Simulation summary

Cu1 F6 Hf1 in No. 139 was studied in r2SCAN, where its max. atomic moment equals 0.82 μB, its μ_0M equals 0.09 T and its energy advantage of parallel spin alignment over the best alternative arrangement equals 0.0 meV per magnetic atom. Cu1 Ga1 I2 in No. 140 was studied in r2SCAN+rVV10, where its volume per atom equals 27.9 Å³ per atom. Ge4 Pt4 U3 in No. 71 was studied in r2SCAN, where its formation enthalpy equals -0.75 eV atom⁻¹. Within r2SCAN fit to orders, Mn3 S1 Se2 in No. 63 (transition: Néel) is found to have a Curie-Weiss temperature from energy mapping of -1010 K, a spin-wave bandwidth from exchange constants fitted to magnetic orderings of 83 meV and a magnon velocity v_m by energy-mapping analysis of 38.4 km/s. Within r2SCAN, B1 Ni4 P1 in No. 123 is found to have a crystal density of 7.29 g/cm3, a signed distance to the hull of all other phases (positive above) of 58 meV per atom, an E_coh of 5.07 eV atom⁻¹ and a Fermi-level density of states of 0.49 per eV per atom. Within HSE06, inverse perovskite K₃AuO is found to have a calculated lowest direct bandgap of 1.53 eV. Within r2SCAN+U, Li2 Mn1 O4 V1 in No. 7 is found to have a crystal density of 4.15 g/cm3. Within r2SCAN, Hf1 Ir6 Os2 Sc1 in No. 38 is found to have an elastic shear modulus of 153 GPa and an elastic modulus (E) of 391 GPa.